Computed values

According to PBEsol ΔSCF on r2SCAN+rVV10 geometries, an O atom (bonded to 2 H, and to Ti of the surface; donating 2 H bonds to O) of intact adsorbed H2O on pristine (101) facet of anatase TiO2 (coverage 0.86 per nm²) has an O 1s BE (vs. E_vac of the adsorbate-free surface, one-point calibration to experiment) of 539.23 eV and a XPS chemical shift of O 1s from the substrate component of 3.56 eV. At the rev-vdW-DF2 level, an ordered monolayer of the sulfonic acid C10H5F17O3S (R-SO3H → RSO3* + ½ H2, R = 1H,1H,2H,2H-perfluorodecyl) on clean Ru(0001) (2.65 molecules per nm², 1 per cell) (remark: this kind of calculation missed its lab check; such changes were mostly too negative) shows a coating-induced work function change of -0.79 eV. At the RPBE ΔSCF on r2SCAN+rVV10 geometries level, a C atom (in C4H12NSi; bonded to 3 H and Si) of reacted SiMe2(NMe2)2 (split into C4H12NSi (on Ta), C2H5N (on Ta) and H (on Ta)) on clean Ta(110) (coverage 0.81 per nm²) (remark: not checked against measurements; other products may be lower) shows a work-function-corrected C 1s BE shift (adsorbate-free surface Φ added) relative to C bonded to 3 H and Si in gas-phase Me2Si(NMe2)2 of -0.69 eV. At the DFT (r2SCAN) level, an O atom (bonded to 1 In and 3 Zn at 1.91 to 2.08 Å) in amorphous In-Zn oxide (In:Zn = 1:2) (defect-free, quenched sample 3) (remark: such values missed their lab check; a learned potential made the glass) shows a NQCC C_Q for ¹⁷O of 2.83 MHz and an EFG tensor asymmetry of 0.85. At the HSE06//r2SCAN+rVV10 level, the reaction O(surface) + 2 HCl(g) → 2 Cl(surface) + H2O(g) on initially bare α-quartz SiO2(0001), closed by siloxane bridges, after replacing 0.7 O per nm² by 2 Cl each (1.44 nm² cell) (remark: not checked against measurements; a rebuilt layer, which a real surface needn't reach) shows a coverage-averaged reaction energy, 0 → this coverage of -0.08 eV. According to DFT-PBEsol, N-substituted BaTiO3 perovskite (2 N replacing O, 1 O vacancy, 8-f.u. cell) (lowest arrangement found, stress-free, space group P1, pseudocubic axes a ≤ b ≤ c) (remark: not checked against measurements; the cell is polar, so this may be a frozen ferroelectric's response; includes local shifts around the defects) has an ionic polarization P_ion (nominal charges) of 19.2 μC cm⁻². According to rev-vdW-DF2, the band of the umbrella of CH3 bonded to two Rh (one mode per cell) at the reacting site before the step Me* + H* → CH4 (earlier: CH4 dissociates at a bond to H) on clean Rh(111) (1.0 nm² cell) (remark: such values missed their lab check in r2SCAN+rVV10) has an ω_harm of 1246 1/cm. According to RPBE//r2SCAN+rVV10, the reaction Si-H* + Al(iBu)3 → Si-Al(iBu)2* + isobutane (ligand exchange on a hydrogen-ended surface) on 2×1-reconstructed Si(100) surface with each dimer atom capped by a single hydrogen atom (1.18 nm² cell) (remark: not checked against measurements) has an energy of adsorption of the unreacted species (exothermic taken as negative) of 0.62 eV, a reaction energy from separated reactants to separated products of -0.46 eV, a pre-desorption reaction energy E_rxn (vs. separated reactants) of 0.01 eV and an energy of desorption of the volatile reaction product of -0.47 eV. At the DFT (r2SCAN) level, cleavage through a sheet of Y on Ga sites in the (10-10) plane of GaN [P63mc] (wurtzite structure, 1.51 Y per nm² or 1 per 4 primitive cells of the plane, neutral cell, cut between atomic planes 1.84 Å apart, with Ga and N outermost on both sides, with Y on the relaxed surface after cleaving) shows a Bader charge on Y of 2.00 e, a shortest yttrium-nitrogen distance of 2.095 Å and a signed perpendicular distance Δz of Y above the outermost atom of the host of 0.41 Å. According to PBE0-D3(BJ), gaseous IrCl3 (10 Pa in 100 Pa of N2) (remark: not checked against measurements; an entropy counts only the lowest spin's states; a ground state's spin is unsure) has a log10 of the equilibrium fraction of formula units present as monomers at 100 °C of -7.8, a log10 of the equilibrium fraction of formula units present as monomers at 200 °C of -4.6, a log10 of the equilibrium fraction of formula units present as monomers at 300 °C of -2.5 and a log10 of the equilibrium fraction of formula units present as monomers at 400 °C of -1.0. According to ωB97X-D3(BJ), gaseous In(NH2)(NHtBu)2⁺ (doublet, cation of: amidobis(tert-butylamido)indium) has a lowest Hirshfeld spin population on one tert-butylamido ligand of 0.00 and a highest Hirshfeld spin population on one tert-butylamido ligand of 0.97. According to DFT (r2SCAN), a Si monovacancy near the interface between HfO2 and Si(001) (4.6 Å into the Si from interface 2, the lower (001) face of Si against HfO2, at a site bonded to 4 Si) (remark: one site in one model; shallow levels aren't counted; a nearby site is lower; a lower state of another sort isn't counted; the defect moves or rebonds away from this site) has a stable charge state q for E_F = E_V (Si) of 0.00 e and a q at E_F = E_CBM of Si of -1 e.